Computed values

[r²SCAN] amorphous InGaZnO4 of low density (4.75 g/cm³), In atom (bonded to 5 O and 1 H; to 5 O without the defect; 2.21 Å from the defect) at interstitial H (charge -1; as H on metal; nearest metals Zn at 1.7 Å, In at 2.2 Å, In at 2.2 Å, Ga at 2.9 Å and In at 3.3 Å) (remark: not checked against measurements; a learned potential made the glass; usually not the lowest form at this charge; includes a lasting rearrangement of the glass; without the cell's charged background, about 0.2 eV higher per unit of positive charge; with the core hole its sign may differ): initial-state contribution to the In 1s binding energy shift from the average over In atoms in the defect-free film = 0.17 eV, initial-state indium 1s core-electron binding energy minus that of the same atom without the defect = 0.03 eV